compound, symmetry, method, result
KPdF₆, R3̄m, r²SCAN, plasma frequency 0.87 eV; root mean square (RMS) electron velocity on the Fermi surface 1.04 ×10⁵ m/s; ρ0λ product 68.8 ×10⁻¹⁶ Ω m²; smallest intraband plasma frequency 0.73 eV; largest principal plasma frequency 0.94 eV; ρ × λ (best axis) 60.5 ×10⁻¹⁶ Ω m²
BaAg₂Si₂, P4/nmm, r²SCAN, calculated band gap Eg 0.00 eV
HfCrSi₂, Pbam, r²SCAN, E_f -0.54 eV/atom
MnGeF₆, Fm3̄m, r²SCAN+U, electric field gradient Vzz at Mn 0.024 ×10²¹ V/m²; Mn quadrupolar asymmetry parameter ηQ 0.00; absolute value of eQV_zz/h at the manganese nucleus 0.192 MHz; max. NQR freq. (Mn) 0.058 MHz; electric field gradient Vzz at Ge 0.007 ×10²¹ V/m²; Ge quadrupolar asymmetry parameter ηQ 0.00